First-principles data

When Cl/NiAl(110) (single adatom, bare surface) is calculated with transition-state theory on RPBE with r2SCAN+rVV10's prefactor (remark: the same calculation in r2SCAN+rVV10 missed its lab check on barriers; only a scale, as the barrier is under 3 kT), the per-path rate constant for hopping in the lowest-barrier direction at 25 °C is 4.3e+11 s⁻¹, the per-path rate constant for hopping in the lowest-barrier direction at 100 °C is 6.1e+11 s⁻¹, the per-path rate constant for hopping in the lowest-barrier direction at 250 °C is 9.2e+11 s⁻¹ and the per-path rate constant for hopping in the lowest-barrier direction at 400 °C is 1.1e+12 s⁻¹.

We ran r2SCAN+rVV10 on Mo-substituted Al(111) with 25% Mo in the first atomic layer (remark: the slab's magnetism may be an artefact; the added element's arrangement is assumed) and found that its work function is 4.25 eV.

We ran DFT (r2SCAN) on a Zn atom (bonded to 4 O; 3.50 Å from the defect) at interstitial H (charge +1; as a hydroxyl; nearest metals Zn at 2.4 Å, Zn at 2.4 Å, Zn at 2.5 Å, Zn at 2.6 Å and Zn at 2.7 Å) in amorphous indium zinc oxide with an atomic In:Zn ratio of 1:5 (remark: not checked against measurements; a learned potential made the glass; includes a lasting rearrangement of the glass; without the cell's charged background, about 0.2 eV higher per unit of positive charge; with the core hole its sign may differ) and found that its Zn 1s binding energy shift without final-state effects, relative to the Zn average in the defect-free film is -0.24 eV and its initial-state ΔBE(Zn 1s) vs. the same atom without the defect is -0.07 eV.

When HF attack with Si–N bond breaking at the SiF2-NH site of a SiF2NH(SiH2NH) ring cluster representing silicon nitride in aqueous medium (associative pathway, 3 additional explicit waters, etchant concentration 1 mol/L) is calculated with r2SCAN-D4/SMD//B3LYP-D4 (remark: this method missed its lab check; in ωB97M-V/SMD it lies below a neighboring minimum, so is no barrier from that side), the ΔG(separated reactants → TS2) at 25 °C with 2 H transfers in TS2 is 1.6 kJ/mol and the ΔG(TS3, Si–N cleavage) vs. separated reactants at 25 °C is -75.6 kJ/mol.